Calculated properties

Within ωB97X-D3(BJ), the gas-phase reaction Ru(dmbd)(CO)2 + SiH3NHSiH3 → RuH(N(SiH3)2)(dmbd)(CO)2 (second reactant: a molecular model of an imide bridge; surface modeled: silicon nitride; dmbd: 2,3-dimethylbutadiene) (remark: the new group bends back onto the metal, which a surface may not allow; an atom bridges the metal and another atom in the product) is found to have a ZPE correction to ΔH_rxn of 2.8 kJ/mol.